First-principles data

[r2SCAN] Ba-Mg-In compound Ba2Mg6In3 (P-62m): Re(ε) at 633 nm = -2.9, ε2 at 633 nm = 14
[r2SCAN] Lu-Pd compound LuPd3 (Pm-3m): Re(ε) at 633 nm = 13, ε2 at 633 nm = 11
[r2SCAN] Zr-Zn-Al compound Zr6ZnAl (P4/mmm): Re(ε) at 633 nm = -3.4, ε2 at 633 nm = 23
[r2SCAN] niobium aluminum carbide Nb5Al2C3 (R-3m): Re(ε) at 633 nm = 4.7, ε2 at 633 nm = 26